α-cristobalite SiO2(101) surface with 4.9 single silanol groups per nm², band of the bend of CH bonded to two C and Ir (mixed with the twist of CH2 bonded to two C; the 3rd highest in wavenumber of 8 such; one mode per cell) at the reacting site after the step O-H* + Ir(EtCp)(cod) → O-Ir(cod)* + EtCpH (cod = 1,5-cyclooctadiene), 1.6 nm² cell by r2SCAN+rVV10 (remark: such values missed their lab check in r2SCAN+rVV10; the product may have lower forms) → harmonic vibrational frequency 1187 cm^-1
(0001) face of beta-Si3N4 carrying 6.0 NH2 sites and 6.0 NH sites per nm², band of the N-H stretch of weakly hydrogen-bonded NH bonded to two Si (2 modes per cell) at the reacting site before the step N-H* + SiCl4 → N-SiCl3* + HCl, 1.5 nm² cell by rev-vdW-DF2 (remark: such values missed their lab check in r2SCAN+rVV10) → mean harmonic wavenumber weighted by IR intensity 3260 cm^-1